rhombohedral In5NP2Sb2(11-20) (R3m, no. 160), 4.2 Å slab by GGA-PBEsol → conduction band minimum below the vacuum level 3.76 eV
trigonal Al5Cu (P-3m1, no. 164), neutral aluminum-site vacancy (site 2 of 3), 24-atom host supercell, Cu-rich regime by GGA-PBEsol → energy of formation 0.57 eV
monoclinic TiAg2BaF8 (P2/m, no. 10), substitutional gallium impurity at the titanium site, substitution level 1/4 by DD-r2SCANH → computed widest band gap in the vicinity of the Fermi level 4.312 eV, total magnetic moment per cell 1 μ_B, max. atomic spin moment m_s 0.143 μ_B
orthorhombic In5Ag2Ca (Immm, no. 71) by r²SCAN → lattice parameter along the a axis 4.349 angstrom, lattice parameter b 8.266 angstrom, unit-cell edge length c 10.88 angstrom
orthorhombic strontium stannate (SrSnO3) (Imma, no. 74), substitutional rhenium impurity at the strontium site, substitution level 1/8 by SevenNet-0 (machine-learned potential) → energy of substitution 8.12 eV
Ba2N2F (C2/c) by PET-MAD-S 1.6 (machine-learned potential) → incompressibility 28 GPa
rhombohedral SnMgSi2O6 (R3, no. 146), two-dimensional crystal, 1 ML by HSEsol (remark: doubtful) → ionization potential 5.27 eV
Nb3S4 (P63/m), Li substituting for Nb, 1 in 12 by LDA (remark: doubtful: it includes the strain energy of another functional's geometry) → energy of substitution 0.61 eV